formula & case & theory & remark & energy change on ligand uptake [eV] \\
\hline
GaN(0001):F (3 F per 4 top Ga) & reaction Ga* + F* + HBr(g) → GaBr* + HF(g) at a top Ga atom (originally bonded to 3 N and 3 F), surface area of 1.40 nm² per cell & r2SCAN+rVV10 & not checked against measurements; the polar slab has an unscreened field & -0.69 \\
($\bar{1}$11) HfF$_{4}$ surface & reaction Hf* + F* + CH3OH(g) → Hf(OCH3)* + HF(g) at a top Hf atom (originally bonded to 6 F), surface area of 1.78 nm² per cell & ωB97M-V//r2SCAN+rVV10 & not checked against measurements & 0.04 \\